Calculated properties

r2SCAN+rVV10 predicts that BiSb<sub>3</sub>S<sub>6</sub> (P2<sub>1</sub>/m) has a G of 18 GPa and a Young's modulus E of 45 GPa.

r²SCAN gives Ca<sub>2</sub>Ni<sub>3</sub>Si<sub>5</sub> (Ibam) a G of 62 GPa and a Young's modulus E of 159 GPa.

r²SCAN gives Sr<sub>3</sub>Cu<sub>4</sub>Ge<sub>4</sub> (Immm) a blueshift of the highest-frequency Raman-active mode under 1% linear compression of 11.8 cm^-1.

DD-RSH-CAM with spin-orbit coupling gives kesterite Ag2ZnGeS4 (I-4) a calculated energy gap of 2.67 eV. Experimentally, Ag2ZnGeS4 (tetragonal, I-42m) has a band gap of 2.5 eV.

r²SCAN predicts that Re<sub>3</sub>Fe (P6<sub>3</sub>/mmc) has a largest site-resolved magnetic moment of 2.27 μB, a μ<sub>0M</sub> of 0.36 T, an abs(P(E<sub>F</sub>)) of 59 % and an E(lowest non-FM order) − E(FM) of 54 meV per magnetic atom.

r²SCAN gives the (101) surface of Cr5B3 (I4/mcm) (no spin) a surface formation energy of 3.80 J/m².

r²SCAN predicts that La<sub>2</sub>B<sub>4</sub>O<sub>9</sub> (P-1) has a lattice thermal conductivity along the most conductive direction at 300 K (BTE, r2SCAN) of 6.72 W/mK.

HSE06 predicts that MgHfN<sub>2</sub> (I4<sub>1</sub>/amd) has a calculated energy gap of 1.79 eV.

r2SCAN, for one domain at 0 K predicts that Mg<sub>3</sub>Hg<sub>2</sub>Se<sub>5</sub> (I-4m2) has an absolute value of the piezoelectric charge constant d<sub>33</sub> along the c axis of 0.0 pC/N.

Meep, on r2SCAN+U with the gap of HSE06 gives ZnNi<sub>3</sub>B<sub>4</sub>O<sub>10</sub> (P1) a wire-grid polarization extinction ratio (PER) at 193 nm of 6.9 dB and a wire grid polariser transmission at 193 nm of 64 %.

an independent-particle absorption spectrum (r2SCAN+U, shifted to HSE06's gap) gives Ni2InSbO6 (R3) (gap: HSE06, wavelength: 589, thickness: 500) a calculated absorption onset offset E<sub>onset</sub> − E<sub>g</sub> of 0.66 eV, a RI at 589 nm of 2.09 and a double refraction for 589 nm light of 0.027.

HSE06 predicts that InGeTe<sub>3</sub> (R-3) has a calculated smallest direct gap of 1.24 eV.